## clean (10-10) facet of GaN, ordered monolayer of the carboxylic acid C19H38O2 (R-COOH → RCOO* + H*, R = octadecyl, H* on a surface anion), molecular coverage 2.43 nm⁻², 2 per periodic cell
optB88-vdW on rev-vdW-DF2 geometries results
remark: not checked against measurements
grafting energy per molecule from the vapour onto the ungrafted surface (favourable when negative): -5.45 eV

## unmodified platinum (111), ordered monolayer of the carboxylic acid C11H5F17O2 (R-COOH → RCOO* + ½ H2, R = 1H,1H,2H,2H-perfluorodecyl), molecular coverage 3.75 nm⁻², 1 per periodic cell
rev-vdW-DF2 results
remark: not checked against measurements
grafting energy per molecule from the vapour onto the ungrafted surface (favourable when negative): -0.83 eV
areal reaction energy ΔE/A (uncoated surface and gas as reference, ΔE < 0 favorable): -3.1 eV/nm²
Φ_bare: 5.99 eV